C on O's site near the interface of amorphous SiO2 on β-Ga2O3(-201) (3.2 Å deep, β-Ga2O3 side of interface 1) was studied in HISS (remark: one site in one model; includes a wider rearrangement of the stack; an unsure charge correction; its depth differs with its charge; the same calculation in HSE06 missed its lab check), where its ε(+6/+4) − E_VBM(β-Ga2O3) equals 2.62 eV.
Sn on Ga's site near the interface of amorphous Al2O3 on β-Ga2O3(-201) (0.5 Å deep, β-Ga2O3 side of interface 1) was studied in HISS (remark: one site in one model; one charge is only metastable; the same calculation in HSE06 missed its lab check), where its ε(+1/0) − E_VBM(β-Ga2O3) equals 5.48 eV.